Computed values

Ag2Na(111) (space group Fd-3m) (Ag termination above Na) was studied in r²SCAN, where its work function equals 3.5 eV.

Within r²SCAN, B4Fe3Mn(001) (space group Pmm2) (Fe termination above B, B and Mn) is found to have a work function of 4.5 eV.

Within r²SCAN, Cr3N2(10-10) (space group R-3c) (a half-occupied layer of Cr3N2 termination above Cr3N2) is found to have a work function of 3.8 eV.

Within r²SCAN, Ca5Si4(001) (space group C2/m) (a half-occupied layer of Ca termination above CaSi) is found to have a work function of 2.9 eV.

Within r²SCAN, the (100) surface of B2 ScRh (space group Pm-3m) (ending in Rh over Sc) is found to have a work function of 4.0 eV.

The (201) surface of Tb6IrBr10 (space group P-1) (ending in TbBr3 (out of Tb6IrBr10) over Tb5IrBr7 (out of Tb6IrBr10) and Tb6IrBr10) was studied in r²SCAN+rVV10, where its work function equals 3.6 eV.

Within r²SCAN+rVV10, EuIn2P2(10-10) (space group P63/mmc) (In (out of InP) termination above P (out of InP) and Eu) is found to have a work function of 3.3 eV.

GaGeLi(0001) (space group P63mc) (Ga termination above Ge) was studied in r²SCAN, where its work function equals 3.5 eV.

Within r²SCAN, the (11-21) surface of SrPt3Al2 (space group P6/mmm) (ending in half a plane of Pt over SrPt2Al2) is found to have a work function of 4.0 eV.

PbYb2(10-10) (space group P63/mmc) (a half-occupied layer of Yb termination above YbPb) was studied in r²SCAN, where its work function equals 3.1 eV.

Within r²SCAN, CuInY(10-10) (space group P-62m) (In termination above Cu) is found to have a work function of 4.3 eV.

Within r²SCAN, the (010) surface of VMoAs2 (space group Pmc21) (ending in As over V) is found to have a work function of 4.9 eV.

Within r²SCAN, the (102) surface of CaPtP (space group Pmc21) (ending in P over CaP) is found to have a work function of 3.8 eV.

Within r²SCAN, CuDyPb(0001) (space group P63mc) (a half-occupied layer of Dy termination above Cu) is found to have a work function of 2.4 eV.

Co3Ni(111) (space group Pm-3m) (Co3Ni termination above Co3Ni) was studied in r²SCAN, where its work function equals 5.0 eV.

The (100) surface of AlTa3N4 (space group Pm-3m) (ending in Ta2N2 over AlTaN2) was studied in r²SCAN, where its work function equals 2.6 eV.

CN3Zr6(0001) (space group R3) (N termination above 3 Zr and C) was studied in r²SCAN, where its work function equals 4.2 eV.

In experiments on NbC (Fm-3m), the work function is 3.8 eV. Within r²SCAN, the (10-11) facet of niobium(IV) carbide (NbC) (space group P63/mmc) (a half-occupied layer of Nb termination above C (out of 3 C), C, a half-occupied layer of Nb, C, Nb, 2 Nb and 3 C) is found to have a work function of 3.6 eV.

Ge3LaTa(10-10) (space group P63/mmc) (Ge termination above La) was studied in r²SCAN, where its work function equals 3.9 eV.

The (010) surface of Ag3O4 (space group P21/c) (ending in Ag over O and O) was studied in r²SCAN, where its work function equals 6.0 eV.

Within r²SCAN, AuGeLa(0001) (space group P63mc) (a half-occupied layer of La termination above Au) is found to have a work function of 1.9 eV.

Within r²SCAN, MoSSb2(401) (space group C2/m) (SbS termination above Mo) is found to have a work function of 4.5 eV.

Within r²SCAN+rVV10, Cu2Se3SnTeZn(20-1) (space group Cm) (Te termination above 2 Cu) is found to have a work function of 5.3 eV.

NiP3Si3(010) (space group P21) (a half-occupied layer of Si termination above P) was studied in r²SCAN, where its work function equals 5.3 eV.

Within r²SCAN, Ba5O14V5(01-11) (space group P-3m1) (Ba termination above Ba and O) is found to have a work function of 1.9 eV.

Al5Co6Si(001) (space group Cmmm) (3 Al termination above 3 Co) was studied in r²SCAN, where its work function equals 3.9 eV.

Ir2NbTi(100) (space group P4/mmm) (2 Ir termination above TiNb) was studied in r²SCAN, where its work function equals 4.4 eV.

CaSnZn(0001) (space group P63/mmc) (a half-occupied layer of Ca termination above ZnSn) was studied in r²SCAN, where its work function equals 2.0 eV.

Within r²SCAN, Ni4Sb4Ti3(110) (space group I-42m) (Ni termination above Ti2Sb2) is found to have a work function of 4.3 eV.

Within r²SCAN, AgCu4Dy(100) (space group F-43m) (2 Cu termination above Dy) is found to have a work function of 4.2 eV.

Within r²SCAN, P5SeY6(10-1) (space group C2/m) (P5SeY6 termination above P5SeY6) is found to have a work function of 3.4 eV.

The (023) facet of dichromium carbide (Cr2C) (space group Pbcn) (Cr2C termination above Cr2C) was studied in r²SCAN, where its work function equals 4.0 eV.